Calculated properties

| compound | system | method | remark | result |
|---|---|---|---|---|
| As dangling bond (backed by one As, one Ga and one In) with added SH near the interface of Al$_2$O$_3$ on As-terminated In$_{0.5}$Ga$_{0.5}$As(001) | 1.3 Å inside In$_{0.5}$Ga$_{0.5}$As from interface 2, where its bottom As-terminated (001) surface meets Al$_2$O$_3$ | TASK | one site in one model; a lower structure may be missing; the passivant also bonds to other atoms; the passivant doesn't stay bonded at the defect; the defect moves or rebonds away from this site; a nearby site is lower; a lower state of another sort isn't counted; its depth differs with its charge; the same calculation in HSE06 missed its lab check | transition level above valence band of In0.5Ga0.5As (0/-2) 0.51 eV |
| near-interface Ga_As in the pseudomorphic In$_{0.5}$Ga$_{0.5}$As/InP(001) heterostructure | 3.8 Å from interface 1 on the In$_{0.5}$Ga$_{0.5}$As side, at a site with 2 Ga and 2 In nearest neighbours | TASK | one site in one model; one charge is only metastable; the same calculation in HSE06 missed its lab check | transition level above valence band of In0.5Ga0.5As (+2/+1) -0.44 eV; transition level above valence band of In0.5Ga0.5As (+1/0) -0.19 eV |